reaction of GaF₃ with CH₃CH₂OH to form Ga(CH₃CH₂O)F₂ and HF in the gas phase; collision-limit rate theory on ωB97M-V//ωB97X-D3(BJ) (remark: this method missed its lab check on rates; no saddle was found, and the real rate may be far lower; the pair may be trapped as a complex); log10 of an upper limit on the reaction probability per collision at 100 °C in the high-pressure limit -2.6; log10 of an upper limit on the reaction probability per collision at 200 °C in the high-pressure limit -2.2; log10 of an upper limit on the reaction probability per collision at 300 °C in the high-pressure limit -2.0; log10 of an upper limit on the reaction probability per collision at 400 °C in the high-pressure limit -1.8
vapor-phase ligand metathesis of TaH(CH₃)₃Cl with BH₃ giving TaH₂(CH₃)₃ and BH₂Cl; collision-limit rate theory on ωB97M-V//ωB97X-D3(BJ) (remark: not checked against measurements; no saddle was found, and the real rate may be far lower; the pair may be trapped as a complex); log10 of an upper limit on the reaction probability per collision at 100 °C in the high-pressure limit -9.6; log10 of an upper limit on the reaction probability per collision at 200 °C in the high-pressure limit -7.3; log10 of an upper limit on the reaction probability per collision at 300 °C in the high-pressure limit -5.8; log10 of an upper limit on the reaction probability per collision at 400 °C in the high-pressure limit -4.8